First-principles data

Compound; Space group; Theory; Mixing enthalpy with respect to Cm In4P2AsSb and Cm In4P2AsBi [meV atom⁻¹]
ordered In6P3As1.5Sb0.5Bi; #1; GGA-PBEsol; 0.319